Compound  Space group  Case  Method  Remark  Result
Ge3 La1 Ti1  P6₃/mmc, No. 194  Gd on the La site, 1 in 6  HSE06 hybrid DFT  -  D(E) averaged from about 0.4 eV below to about 0.4 eV above EF 0.223 states/eV per atom; spin polarisation near the Fermi level -0.16 %; net μ_spin per cell 7.019 μB; maximum atom-resolved spin moment 7.111 μB
As3 S1 Sb1 Sc5  Imm2, No. 44  -  DFT (PBEsol)  -  D(E) averaged from about 0.4 eV below to about 0.4 eV above EF 0.247 states/eV per atom; mixing enthalpy with respect to Immm Sc₅As₄S and Immm Sc₅Sb₄S 22.08 meV atom⁻¹
MoCu2Al6  P-3m1  -  DFT (PBEsol)  -  D(E) averaged from about 0.4 eV below to about 0.4 eV above EF 0.425 states/eV per atom
La2Sc  Immm  -  HSE06 hybrid DFT  -  D(E) averaged from about 0.4 eV below to about 0.4 eV above EF 1.148 states/eV per atom
Ca2 Ru1 Zn3  R3̄m, No. 166  Na on the Ca site, 1 in 8  r2SCAN meta-GGA  -  D(E) averaged from about 0.4 eV below to about 0.4 eV above EF 0.434 states/eV per atom
Bi3 La4 Te1  I4/mmm, No. 139  Ge on the Bi site (site 1 of 2), 1 in 12  HSE06 hybrid DFT  -  D(E) averaged from about 0.4 eV below to about 0.4 eV above EF 0.238 states/eV per atom
Cu3 Sc1 Y2  P4/mmm, No. 123  -  r2SCAN meta-GGA  -  D(E) averaged from about 0.4 eV below to about 0.4 eV above EF 0.672 states/eV per atom
Fe3Si  Fm-3m  Hf substituting for Fe (next to 4 Fe and 4 Si), 1 in 24  r2SCAN-L  -  D(E) averaged from about 0.4 eV below to about 0.4 eV above EF 0.787 states/eV per atom; spin polarisation near the Fermi level -26.86 %; net μ_spin per cell 44.81 μB; maximum atom-resolved spin moment 2.535 μB
B2 TiRu  -  La on the Ti site, 6.25% La  DFT (PBEsol)  -  D(E) averaged from about 0.4 eV below to about 0.4 eV above EF 0.390 states/eV per atom
Ni2PbPtO6  R3  Al substituting for Pb, 1 in 4  DFT (PBEsol)  -  D(E) averaged from about 0.4 eV below to about 0.4 eV above EF 0.379 states/eV per atom; spin polarisation near the Fermi level -28.22 %; net μ_spin per cell 1.055 μB; maximum atom-resolved spin moment 1.310 μB
TaAg2Pt2  Cm  -  r2SCAN-L  -  D(E) averaged from about 0.4 eV below to about 0.4 eV above EF 0.394 states/eV per atom; mixing enthalpy with respect to I4/m TaAg₄ and I4/m TaPt₄ -160.4 meV atom⁻¹
Au4 Ta1  C2/m, No. 12  Ag on the Au site (site 2 of 2), 1 in 24  r2SCAN meta-GGA  -  D(E) averaged from about 0.4 eV below to about 0.4 eV above EF 0.608 states/eV per atom
Co2 Ge2 Zr1  Fmmm, No. 69  -  r2SCAN meta-GGA  -  D(E) averaged from about 0.4 eV below to about 0.4 eV above EF 0.611 states/eV per atom; VRH shear modulus G 91.80 GPa; polycrystalline Young's modulus (Hill) 234.7 GPa; νH 0.278; longitudinal wave velocity of the polycrystalline aggregate 6.040 km/s; transverse wave speed cT in a polycrystalline solid 3.348 km/s
Au3 Ba1 Ga2  P6/mmm, No. 191  -  TM  doubtful  D(E) averaged from about 0.4 eV below to about 0.4 eV above EF 0.528 states/eV per atom
Al4 Co5 Mn1  P4/mmm, No. 123  -  DFT (PBEsol)  -  D(E) averaged from about 0.4 eV below to about 0.4 eV above EF 0.556 states/eV per atom; spin polarisation near the Fermi level 40.33 %; maximum atom-resolved spin moment 2.638 μB
In3 La3 Ni1 Pt2  P31m, No. 157  neutral Ni self-interstitial, 27-atom cell  SOGGA  doubtful: the average over energy may be far from the value at the Fermi level itself, and can even change the other way  D(E) averaged from about 0.4 eV below to about 0.4 eV above EF 0.652 states/eV per atom
Th3P4-type Np₃As₄  -  Ti on the Np site, 16.7% Ti  OFR2  -  D(E) averaged from about 0.4 eV below to about 0.4 eV above EF 1.141 states/eV per atom; spin polarisation near the Fermi level 74.85 %; net μ_spin per cell 15.1 μB; maximum atom-resolved spin moment 3.137 μB
A15 chromium  -  Pd on a lattice site (12-fold site), 1 in 32  HSE06 hybrid DFT  -  D(E) averaged from about 0.4 eV below to about 0.4 eV above EF 0.465 states/eV per atom
Ge2 P1 Ti3 Zr3  P6̄2m, No. 189  neutral Ge monovacancy, 27-atom cell  HSE06 hybrid DFT  -  D(E) averaged from about 0.4 eV below to about 0.4 eV above EF 0.394 states/eV per atom
As1 Cu3 S3 Se1  Cm, No. 8  Cd on the Cu site (site 1 of 2), 1 in 12  r2SCAN meta-GGA  -  D(E) averaged from about 0.4 eV below to about 0.4 eV above EF 0.253 states/eV per atom
Co1 La8 Rh5  I4̄, No. 82  Ru on the Rh site (site 1 of 2), 1 in 10  DFT-LDA  -  D(E) averaged from about 0.4 eV below to about 0.4 eV above EF 0.612 states/eV per atom
S5 Se1 Sn4 Te2  Pm, No. 6  As on the S site (site 5 of 5), 1 in 10  rVV10  -  D(E) averaged from about 0.4 eV below to about 0.4 eV above EF 0.325 states/eV per atom
P4 Ru6 Y1  P6̄m2, No. 187  -  DFT-LDA  -  D(E) averaged from about 0.4 eV below to about 0.4 eV above EF 0.490 states/eV per atom
Ca1 Ni1 Ru1 Si2  I4̄m2, No. 119  Na on the Ca site, 1 in 5  DFT (PBEsol)  -  D(E) averaged from about 0.4 eV below to about 0.4 eV above EF 0.430 states/eV per atom